DFT results

fcc nickel, ferromagnetic (001) sheets with alternating magnetization by PBE (remark: doubtful: it includes the strain energy of another functional's geometry) → energy relative to the ferromagnetic start 55.41 meV per Ni atom
lanthanum lutetium nickel oxide (LaLuNi₂O₆) in Imm2, orthorhombic, NSP calculation by PBE+U (remark: doubtful: it includes the strain energy of another functional's geometry) → energy relative to the ferromagnetic start 987.4 meV per Ni atom
strontium nickel oxide (SrNiO₂) in Cmcm, orthorhombic, NSP calculation by LDA (remark: doubtful: it includes the strain energy of another functional's geometry) → energy relative to the ferromagnetic start 5.62 meV per Ni atom
nickel hafnium oxide (NiHfO₃) in R3̄, rhombohedral, NSP calculation by PBE → energy relative to the ferromagnetic start 848.7 meV per Ni atom
L10 NiAu, ferromagnetic (110) sheets with alternating magnetization by r2SCAN+rVV10 (remark: doubtful: it includes the strain energy of another functional's geometry) → energy relative to the ferromagnetic start 8.53 meV per Ni atom
BaNi₂PAs in P4mm, tetragonal, NSP calculation by WC (remark: doubtful: it includes the strain energy of another functional's geometry) → energy relative to the ferromagnetic start 4.53 meV per Ni atom
NiPt in P3m1, no spin by revPBE → energy relative to the ferromagnetic start 69.42 meV per Ni atom
Pt3Ni4 in C2/m, no spin by PBEsol (remark: doubtful: it includes the strain energy of another functional's geometry) → energy relative to the ferromagnetic start 52.78 meV per Ni atom
Ni8CO in P4/mmm, no spin by rVV10 (remark: doubtful: it includes the strain energy of another functional's geometry) → energy relative to the ferromagnetic start 8.41 meV per Ni atom